At the mBEEF level, substitutional As on the Te site (site 1 of 4) in AgInGa4Te8 (C2, No. 5) (12.5% As) shows a calculated maximum gap around the Fermi energy of 0.823 eV and a calculated E_gap (HOMO-LUMO) of 0.000 eV.
According to HSE06, Ba4SeTe3 (Pmmm) has a calculated maximum gap around the Fermi energy of 2.370 eV and a calculated E_gap (HOMO-LUMO) of 2.370 eV.